Computed values

Al2Au [No. 225], vacancy-mediated Cu diffusion, occupying the Al lattice site, associated with a missing Al atom by r2SCAN -> Bader charge of Cu (in the lowest state) 0.12 e, magnetic moment of Cu (in the lowest state) 0 μB, relaxation volume (in the lowest state) -4.3 Å³, shortest Cu-Au distance (in the lowest state) 2.62 Å, shortest Cu-Al distance (in the lowest state) 2.88 Å
ScAl [Pm-3m], Cu migration by the vacancy mechanism, on Sc's site, paired with a vacancy of Sc by r2SCAN -> Bader charge of Cu (at the transition state) -1.08 e, magnetic moment of Cu (at the transition state) 0 μB, relaxation volume (at the transition state) -10.7 Å³, shortest Cu-Al distance (at the transition state) 2.57 Å, shortest Cu-Sc distance (at the transition state) 2.89 Å
bare Cu(111), surface Cu atom (bonded to 9 Cu, and to O of the adsorbate; 0.1 Å above the adsorbate-free surface's top heavy atom; one of 2 alike) beside the adsorbed product of the step Cu(acac)2 → Cu(acac)* + acac*, coverage 1.14 per nm² by r2SCAN on r2SCAN+rVV10 geometries (remark: the product may have lower forms) -> Bader charge of Cu (ground state) 0.22 e, Bader charge of Cu (with the core hole, counting its charge) 0.71 e
MoSi2 [No. 139], (001) cleavage with Cu replacing Mo atoms at the fracture plane, C11b structure with 2.44 Cu atoms per nm² (equivalently 1 per 4 2D primitive cells), neutral cell, separation between planes 1.33 Å apart, both faces terminated by Si, relaxed fracture surface with Cu on it by r2SCAN -> Bader charge of Cu -0.17 e, shortest Cu-Si distance 2.34 Å, height of Cu above the outermost host atom -1.52 Å
TiSi [Pnma], Cu migration by the vacancy mechanism, on Si's site, paired with a vacancy of Si, axes b < c < a by r2SCAN -> Bader charge of Cu (at the transition state) -1.30 e, magnetic moment of Cu (at the transition state) 0 μB, relaxation volume (at the transition state) 5.1 Å³, shortest Cu-Si distance (at the transition state) 2.26 Å, shortest Cu-Ti distance (at the transition state) 2.41 Å
RhSi [No. 62], vacancy-mediated Cu diffusion, Rh-substitutional, in a pair with V_Rh, axes chosen so that c > a > b by r2SCAN -> Bader charge of Cu (in the lowest state) 0.03 e, magnetic moment of Cu (in the lowest state) 0 μB, relaxation volume (in the lowest state) -6.4 Å³, shortest Cu-Si distance (in the lowest state) 2.40 Å, shortest Cu-Rh distance (in the lowest state) 2.77 Å
bare Cu2O(111) surface, surface Cu atom (bonded to O, and to O of the adsorbate; 0.6 Å below the adsorbate-free surface's top heavy atom) beside reacted MeSO3H (split into CH3O3S (on Cu) and H (on O)), surface coverage 0.81 nm⁻² by r2SCAN on r2SCAN+rVV10 geometries (remark: another termination may be more stable; the surface is metastable, as it has a lower form; includes a rearrangement of the slab; other products may be lower) -> Bader charge of Cu (ground state) 0.57 e, Bader charge of Cu (with the core hole, counting its charge) 1.14 e
Ag [No. 225], vacancy-mediated Cu diffusion, occupying the Ag lattice site, associated with a missing Ag atom by r2SCAN -> Bader charge of Cu (in the lowest state) 0.11 e, magnetic moment of Cu (in the lowest state) 0 μB, relaxation volume (in the lowest state) -11.0 Å³, shortest Cu-Ag distance (in the lowest state) 2.84 Å